Q: What does PET-OMAD-S (machine-learned potential) give for Ca4 Cl1 S2 Sb1 [I4/mmm, #139]?
A: The B_0 is 40 GPa.

Q: What does PET-OMat-S (machine-learned potential) give for Ag1 Cu3 Rh2 [P4/mmm, #123]?
A: The B_0 is 152 GPa.

Task: estimate the PET-OMat-S (machine-learned potential) result for cubic NaTaO3 [Pm-3m, #221].
Answer: B_0 193 GPa

Q: What does PET-OMat-S+D3(BJ) (machine-learned potential) give for Ba1 Hg1 K1 Sb1 [P-43m, #215]?
A: The B_0 is 21 GPa.

Task: estimate the Stillinger-Weber (force field) result for Cd5HgSTe5 [Pmm2].
Answer: B_0 45 GPa

Task: estimate the PBEsol result for Ti2ReIr2CoAl2 [P-4m2].
Answer: B_0 235 GPa

Task: estimate the MACE-MPA-0 (machine-learned potential) result for Ag1 Co6 [C2/m, #12].
Answer: B_0 163 GPa

Q: What does PBEsol give for Cu8 Li1 [I4/mmm, #139]?
A: The B_0 is 139 GPa.